Calculated properties

| compound | symmetry | case | lab value | theory | remark | result |
|---|---|---|---|---|---|---|
| V3Al | Pm-3n | - | - | PBE | - | mean density of states in a window of roughly ±0.2 eV centred on EF 1.945 states/eV per atom |
| ordered Ba0.5Ca0.5TiO3 | P4/mmm | +4.5% shear strain between [110] and [001] | - | rev-vdW-DF2 | - | electron effective mass 0.54 mₑ |
| W2MoS4Se2 | - | 2D slab, +1.5% biaxial strain in its plane | - | PBEsol | doubtful | electron affinity (EA) 4.34 eV |
| CuPt2O3 | I4/mmm | - | - | PBE | - | mean density of states in a window of roughly ±0.2 eV centred on EF 0.582 states/eV per atom |
| GeSi3O8 | P-4 | - | - | PBE0 | - | calculated smallest direct gap 7.760 eV |
| scheelite-type potassium pertechnetate | - | at 12 GPa | - | PBE | - | lowest zone-centre optic mode frequency (negative when imaginary) 83.83 cm-1 |
| MnHg2S3 | I-4m2 | +1.5% biaxial strain in the (100) plane | - | PBEsol | - | mean atomic volume 23.6 Å3/atom |
| AuInSn | Cm | +1% biaxial strain in the (001) plane | - | PBEsol | - | calculated electronic band gap 0.00 eV |
| ZrSi5N8 | Pm | - | - | SevenNet-l3i5 (machine-learned potential) | - | formation enthalpy -1.04 eV per atom |
| thorium dodecaboride | Fm-3m | at 10 GPa | - | r2SCAN | - | mean atomic volume 8.1 Å3/atom |
| Ba2HgGa2O6 | R-3m | - | - | r2SCAN | doubtful: it includes the strain energy of another functional's geometry | formation enthalpy -1.90 eV per atom |
| TaNb3CN3 | Pmm2 | +1% uniaxial strain along [001], other dimensions held | - | rVV10 | - | mean density of states in a window of roughly ±0.2 eV centred on EF 0.380 states/eV per atom |
| IrCoNiSi6 | Imm2 | - | - | LDA | - | mean density of states in a window of roughly ±0.2 eV centred on EF 0.257 states/eV per atom |
| Mn2Fe3 | Fmmm | -2.4% biaxial strain in the (001) plane | - | PBEsol | - | mean density of states in a window of roughly ±0.2 eV centred on EF 1.245 states/eV per atom; spin polarisation in the vicinity of the Fermi level 37.00 %; largest single-site spin moment (m_max) 1.980 μ_B; elastic strain energy 20.37 meV atom⁻¹; half-trace of the in-plane stress tensor (compression negative) -13.64 GPa |
| TiSn3S4Se4 | P3m1 | -1% uniaxial strain along [0001] | - | PBE+D3(BJ) | - | mean atomic volume 22.9 Å3/atom |
| NaLaMn2O6 | P4/mmm | - | - | PBEsol | not the ground state | mean atomic volume 10.7 Å3/atom |
| Ga7AlP8 | P-4m2 | +2.4% biaxial strain in the (001) plane | - | HSE06@PBE | - | calculated electronic band gap 1.84 eV |
| Fe2CoNi | P-6m2 | - | - | PBEsol | - | unit cell dimension a 2.453 Å; c 8.114 Å; density 9.004 g/cm^3; ⟨dNN⟩ 2.453 Å; shortest Fe nearest-neighbour distance 2.453 Å; distance from iron to the furthest atom in its first coordination sphere 2.481 Å |
| NaMn2InTe4 | I-42m | - | - | optB88-vdW | - | largest single-site spin moment (m_max) 4.247 μ_B |
| ordered ZnS0.5Se0.25Te0.25 | Pmm2 | -1% biaxial strain in the (010) plane | - | PBEsol | - | elastic strain energy 1.901 meV atom⁻¹; half-trace of the in-plane stress tensor (compression negative) -1.261 GPa |
| Ba2SnTiO6 | P4/mmm | +1% biaxial strain in the (110) plane | - | rigid-ion Morse (force field) | - | elastic strain energy 2.684 meV atom⁻¹; half-trace of the in-plane stress tensor (compression negative) 3.152 GPa |
| Hf2Pb3C3Sn2 | R3m | at 2 GPa | - | LDA | - | mean density of states in a window of roughly ±0.2 eV centred on EF 0.511 states/eV per atom |
| Al3BiAsSb | P3m1 | - | - | r2SCAN | - | density 4.806 g/cm^3; ⟨dNN⟩ 2.586 Å; unit cell dimension a 4.292 Å; c 10.54 Å; average distance from the Bi site to its 4 nearest neighbors 2.693 Å |
| rock-salt tin monoselenide | Fm-3m | - | SnSe (Pnma): formation enthalpy = -21.7 kcal/mol (298 K, hot-zone calorimetry) | PBE | - | formation enthalpy -0.50 eV per atom |